Relaxed structures from a DFT study of the etch step (*Si)2(*SiH)Si• + CH3Cl(g) → (*Si)2(*SiH)SiCl + CH3(g) (the dangling bond taking Cl from CH3Cl) on Si(100)-(2×1), with one H on each dimer atom

They can include metastable forms, forms that only their symmetry keeps from distorting, and reference structures, such as a clean host or a free molecule. Many lattices were held, and may come from another functional. Learned potentials proposed many of the starting structures, and made any amorphous part.

A slab (1 C, 1 Cl, 26 H and 56 Si atoms, net moment 1 μB), relaxed in r2SCAN+rVV10 with the first 32 atoms held:
84
Lattice="10.8715 0 0 0 10.8715 0 0 0 27.5" pbc="T T F"
H 0.806 0.806 6.005
H 6.239 0.804 6
H 1.912 1.912 6.005
H 7.35 1.914 6
H 3.524 3.524 6.005
H 8.957 3.522 6
H 4.63 4.63 6.005
H 10.068 4.632 6
H 0.804 6.239 6
H 6.242 6.242 6.005
H 7.348 7.348 6.005
H 1.914 7.35 6
H 3.522 8.957 6
H 8.959 8.959 6.005
H 4.632 10.068 6
H 10.066 10.066 6.005
Si 0 0 6.928
Si 5.436 0 6.928
Si 2.718 2.718 6.928
Si 8.154 2.718 6.928
Si 0 5.436 6.928
Si 5.436 5.436 6.928
Si 2.718 8.154 6.928
Si 8.154 8.154 6.928
Si 4.077 1.359 8.287
Si 9.513 1.359 8.287
Si 1.359 4.077 8.287
Si 6.795 4.077 8.287
Si 4.077 6.795 8.287
Si 9.513 6.795 8.287
Si 1.359 9.513 8.287
Si 6.795 9.513 8.287
Si 8.132 0.022 9.642
Si 5.458 2.696 9.644
Si 10.852 2.737 9.642
Si 8.179 5.41 9.639
Si 2.697 5.458 9.644
Si 0.026 8.129 9.642
Si 5.413 8.174 9.641
Si 2.743 10.846 9.641
Si 1.362 1.356 10.917
Si 4.077 4.079 10.922
Si 6.795 6.791 10.91
Si 9.518 9.512 10.912
Si 6.795 1.358 11.079
Si 9.517 4.076 11.077
Si 1.363 6.795 11.084
Si 4.073 9.506 11.08
Si 2.721 2.717 12.234
Si 5.44 5.433 12.236
Si 8.156 8.15 12.215
Si 0.008 10.863 12.233
Si 8.16 2.716 12.475
Si 0 5.438 12.479
Si 2.715 8.153 12.492
Si 5.434 10.863 12.472
Si 9.592 1.28 13.711
Si 4.004 1.426 13.716
Si 1.427 4.004 13.722
Si 6.73 4.149 13.72
Si 4.155 6.724 13.728
Si 9.432 6.873 13.713
Si 6.87 9.429 13.701
Si 1.281 9.583 13.743
Si 2.213 0.512 14.94
Si 0.504 2.209 14.935
Si 4.943 3.21 14.93
Si 3.249 4.902 14.886
Si 7.651 5.942 14.936
Si 5.953 7.647 14.937
Si 10.341 8.665 14.937
Si 8.646 10.369 14.92
H 2.604 0.161 16.338
H 0.121 2.585 16.327
H 5.322 2.825 16.321
H 8.036 5.574 16.33
H 5.602 8.041 16.33
H 10.66 8.286 16.343
H 8.256 10.747 16.311
Cl 2.601 7.615 17.116
H 1.298 9.44 17.877
C 2.075 8.823 18.323
H 2.935 9.43 18.594
H 1.688 8.29 19.188

A slab (1 C, 1 Cl, 26 H and 56 Si atoms, net moment 1 μB), relaxed in r2SCAN+rVV10 with the first 32 atoms held:
84
Lattice="10.8715 0 0 0 10.8715 0 0 0 27.5" pbc="T T F"
H 0.806 0.806 6.005
H 6.239 0.804 6
H 1.912 1.912 6.005
H 7.35 1.914 6
H 3.524 3.524 6.005
H 8.957 3.522 6
H 4.63 4.63 6.005
H 10.068 4.632 6
H 0.804 6.239 6
H 6.242 6.242 6.005
H 7.348 7.348 6.005
H 1.914 7.35 6
H 3.522 8.957 6
H 8.959 8.959 6.005
H 4.632 10.068 6
H 10.066 10.066 6.005
Si 0 0 6.928
Si 5.436 0 6.928
Si 2.718 2.718 6.928
Si 8.154 2.718 6.928
Si 0 5.436 6.928
Si 5.436 5.436 6.928
Si 2.718 8.154 6.928
Si 8.154 8.154 6.928
Si 4.077 1.359 8.287
Si 9.513 1.359 8.287
Si 1.359 4.077 8.287
Si 6.795 4.077 8.287
Si 4.077 6.795 8.287
Si 9.513 6.795 8.287
Si 1.359 9.513 8.287
Si 6.795 9.513 8.287
Si 8.13 0.024 9.643
Si 5.46 2.693 9.641
Si 10.849 2.742 9.642
Si 8.176 5.413 9.64
Si 2.694 5.46 9.642
Si 0.022 8.131 9.642
Si 5.412 8.176 9.642
Si 2.741 10.848 9.64
Si 1.359 1.357 10.913
Si 4.077 4.076 10.911
Si 6.796 6.794 10.915
Si 9.511 9.513 10.916
Si 6.795 1.359 11.084
Si 9.51 4.077 11.079
Si 1.358 6.796 11.08
Si 4.076 9.514 11.079
Si 0 0.001 12.229
Si 2.723 2.714 12.224
Si 5.438 5.431 12.227
Si 8.152 8.153 12.231
Si 8.156 2.719 12.484
Si 10.866 5.438 12.478
Si 2.715 8.159 12.478
Si 5.435 10.869 12.483
Si 9.592 1.283 13.723
Si 4.001 1.432 13.723
Si 1.425 3.993 13.705
Si 6.721 4.152 13.724
Si 4.16 6.729 13.707
Si 9.434 6.872 13.725
Si 6.87 9.433 13.724
Si 1.281 9.592 13.723
Si 2.209 0.507 14.942
Si 0.508 2.212 14.946
Si 4.933 3.22 14.938
Si 3.228 4.924 14.892
Si 7.646 5.944 14.944
Si 5.94 7.645 14.947
Si 10.365 8.661 14.942
Si 8.661 10.365 14.938
H 2.584 0.124 16.336
H 0.135 2.601 16.338
H 5.275 2.877 16.349
H 8.029 5.568 16.338
H 5.552 8.018 16.339
H 10.742 8.287 16.336
H 8.279 10.747 16.33
Cl 2.667 5.478 16.818
H 0.132 6.823 18.909
H 1.509 8.092 18.92
C 1.107 7.144 19.248
H 1.692 6.502 19.892

A slab (1 C, 1 Cl, 26 H and 56 Si atoms, net moment 1 μB), relaxed in r2SCAN+rVV10 with the first 32 atoms held:
84
Lattice="10.8715 0 0 0 10.8715 0 0 0 27.5" pbc="T T F"
H 0.806 0.806 6.005
H 6.239 0.804 6
H 1.912 1.912 6.005
H 7.35 1.914 6
H 3.524 3.524 6.005
H 8.957 3.522 6
H 4.63 4.63 6.005
H 10.068 4.632 6
H 0.804 6.239 6
H 6.242 6.242 6.005
H 7.348 7.348 6.005
H 1.914 7.35 6
H 3.522 8.957 6
H 8.959 8.959 6.005
H 4.632 10.068 6
H 10.066 10.066 6.005
Si 0 0 6.928
Si 5.436 0 6.928
Si 2.718 2.718 6.928
Si 8.154 2.718 6.928
Si 0 5.436 6.928
Si 5.436 5.436 6.928
Si 2.718 8.154 6.928
Si 8.154 8.154 6.928
Si 4.077 1.359 8.287
Si 9.513 1.359 8.287
Si 1.359 4.077 8.287
Si 6.795 4.077 8.287
Si 4.077 6.795 8.287
Si 9.513 6.795 8.287
Si 1.359 9.513 8.287
Si 6.795 9.513 8.287
Si 8.128 0.026 9.641
Si 5.455 2.699 9.645
Si 10.85 2.74 9.642
Si 8.178 5.411 9.639
Si 2.695 5.459 9.643
Si 0.024 8.13 9.641
Si 5.413 8.175 9.641
Si 2.742 10.847 9.64
Si 1.361 1.357 10.913
Si 4.074 4.081 10.922
Si 6.795 6.792 10.912
Si 9.513 9.514 10.909
Si 6.792 1.362 11.081
Si 9.512 4.076 11.078
Si 1.36 6.796 11.082
Si 4.076 9.512 11.079
Si 10.869 0.001 12.225
Si 2.716 2.72 12.233
Si 5.435 5.438 12.235
Si 8.154 8.155 12.218
Si 5.432 0 12.479
Si 8.153 2.721 12.48
Si 10.868 5.438 12.477
Si 2.716 8.157 12.483
Si 9.587 1.284 13.715
Si 4 1.435 13.722
Si 1.425 4.005 13.719
Si 6.719 4.155 13.723
Si 4.151 6.728 13.727
Si 9.431 6.872 13.712
Si 6.871 9.435 13.708
Si 1.277 9.592 13.72
Si 2.204 0.513 14.934
Si 0.5 2.213 14.937
Si 4.93 3.224 14.94
Si 3.235 4.915 14.892
Si 7.648 5.945 14.938
Si 5.951 7.651 14.937
Si 10.352 8.665 14.929
Si 8.653 10.368 14.928
H 2.574 0.137 16.332
H 0.127 2.585 16.334
H 5.306 2.845 16.332
H 8.035 5.575 16.331
H 5.602 8.039 16.333
H 10.715 8.286 16.326
H 8.275 10.741 16.324
H 2.601 7.898 16.398
C 2.816 8.052 17.456
H 3.574 8.821 17.582
H 1.907 8.313 17.992
Cl 3.447 6.524 18.124

A slab (1 C, 1 Cl, 26 H and 56 Si atoms, net moment 1 μB), relaxed in r2SCAN+rVV10 with the first 32 atoms held:
84
Lattice="10.8715 0 0 0 10.8715 0 0 0 27.5" pbc="T T F"
H 0.806 0.806 6.005
H 6.239 0.804 6
H 1.912 1.912 6.005
H 7.35 1.914 6
H 3.524 3.524 6.005
H 8.957 3.522 6
H 4.63 4.63 6.005
H 10.068 4.632 6
H 0.804 6.239 6
H 6.242 6.242 6.005
H 7.348 7.348 6.005
H 1.914 7.35 6
H 3.522 8.957 6
H 8.959 8.959 6.005
H 4.632 10.068 6
H 10.066 10.066 6.005
Si 0 0 6.928
Si 5.436 0 6.928
Si 2.718 2.718 6.928
Si 8.154 2.718 6.928
Si 0 5.436 6.928
Si 5.436 5.436 6.928
Si 2.718 8.154 6.928
Si 8.154 8.154 6.928
Si 4.077 1.359 8.287
Si 9.513 1.359 8.287
Si 1.359 4.077 8.287
Si 6.795 4.077 8.287
Si 4.077 6.795 8.287
Si 9.513 6.795 8.287
Si 1.359 9.513 8.287
Si 6.795 9.513 8.287
Si 8.129 0.025 9.642
Si 5.454 2.7 9.644
Si 10.851 2.739 9.642
Si 8.177 5.412 9.639
Si 2.694 5.461 9.643
Si 0.025 8.13 9.641
Si 5.412 8.175 9.641
Si 2.742 10.847 9.64
Si 1.36 1.356 10.914
Si 4.073 4.083 10.922
Si 6.794 6.792 10.911
Si 9.515 9.514 10.91
Si 6.791 1.362 11.079
Si 9.514 4.077 11.076
Si 1.36 6.798 11.084
Si 4.073 9.508 11.08
Si 2.716 2.72 12.232
Si 5.431 5.443 12.236
Si 8.154 8.154 12.215
Si 0.003 10.868 12.229
Si 8.155 2.722 12.475
Si 10.868 5.441 12.478
Si 2.712 8.158 12.491
Si 5.429 10.87 12.473
Si 9.587 1.284 13.709
Si 3.996 1.428 13.716
Si 1.422 4.004 13.718
Si 6.721 4.156 13.715
Si 4.147 6.731 13.735
Si 9.432 6.877 13.713
Si 6.87 9.437 13.699
Si 1.278 9.591 13.736
Si 2.206 0.514 14.945
Si 0.5 2.21 14.934
Si 4.937 3.213 14.926
Si 3.241 4.904 14.884
Si 7.646 5.947 14.931
Si 5.952 7.656 14.93
Si 10.344 8.669 14.936
Si 8.649 10.371 14.92
H 2.583 0.159 16.343
H 0.119 2.585 16.327
H 5.316 2.839 16.321
H 8.022 5.575 16.328
H 5.611 8.057 16.325
H 10.676 8.3 16.341
H 8.266 10.748 16.314
Cl 2.553 7.897 17.131
H 4.189 6.25 17.57
C 3.648 6.966 18.187
H 4.337 7.661 18.662
H 3.043 6.449 18.929

A slab (1 C, 1 Cl, 26 H and 56 Si atoms, net moment 1 μB), relaxed in r2SCAN+rVV10 with the first 32 atoms held:
84
Lattice="10.8715 0 0 0 10.8715 0 0 0 27.5" pbc="T T F"
H 0.806 0.806 6.005
H 6.239 0.804 6
H 1.912 1.912 6.005
H 7.35 1.914 6
H 3.524 3.524 6.005
H 8.957 3.522 6
H 4.63 4.63 6.005
H 10.068 4.632 6
H 0.804 6.239 6
H 6.242 6.242 6.005
H 7.348 7.348 6.005
H 1.914 7.35 6
H 3.522 8.957 6
H 8.959 8.959 6.005
H 4.632 10.068 6
H 10.066 10.066 6.005
Si 0 0 6.928
Si 5.436 0 6.928
Si 2.718 2.718 6.928
Si 8.154 2.718 6.928
Si 0 5.436 6.928
Si 5.436 5.436 6.928
Si 2.718 8.154 6.928
Si 8.154 8.154 6.928
Si 4.077 1.359 8.287
Si 9.513 1.359 8.287
Si 1.359 4.077 8.287
Si 6.795 4.077 8.287
Si 4.077 6.795 8.287
Si 9.513 6.795 8.287
Si 1.359 9.513 8.287
Si 6.795 9.513 8.287
Si 8.13 0.023 9.641
Si 5.456 2.697 9.644
Si 10.849 2.743 9.641
Si 8.178 5.413 9.641
Si 2.693 5.459 9.642
Si 0.023 8.129 9.641
Si 5.414 8.175 9.642
Si 2.742 10.848 9.64
Si 1.361 1.36 10.911
Si 4.072 4.078 10.919
Si 6.798 6.795 10.916
Si 9.511 9.509 10.912
Si 6.794 1.36 11.079
Si 9.515 4.081 11.079
Si 1.357 6.793 11.082
Si 4.076 9.51 11.077
Si 10.87 0.001 12.217
Si 2.716 2.719 12.236
Si 5.433 5.436 12.23
Si 8.159 8.149 12.233
Si 8.157 2.723 12.474
Si 10.868 5.44 12.489
Si 2.712 8.155 12.478
Si 5.434 10.868 12.475
Si 9.591 1.286 13.705
Si 4.001 1.427 13.718
Si 1.423 3.999 13.73
Si 6.722 4.153 13.713
Si 4.148 6.729 13.721
Si 9.44 6.875 13.74
Si 6.869 9.436 13.714
Si 1.278 9.594 13.709
Si 2.209 0.502 14.933
Si 0.503 2.198 14.94
Si 4.94 3.214 14.93
Si 3.248 4.907 14.882
Si 7.64 5.942 14.936
Si 5.943 7.65 14.937
Si 10.358 8.686 14.934
Si 8.653 10.379 14.921
H 2.58 0.117 16.327
H 0.117 2.542 16.337
H 5.32 2.841 16.324
H 7.994 5.552 16.333
H 5.573 8.027 16.334
H 10.74 8.372 16.339
H 8.28 10.759 16.317
Cl 0.491 5.569 17.071
H 9.622 6.956 17.872
C 10.189 6.129 18.296
H 9.529 5.3 18.541
H 10.745 6.454 19.172
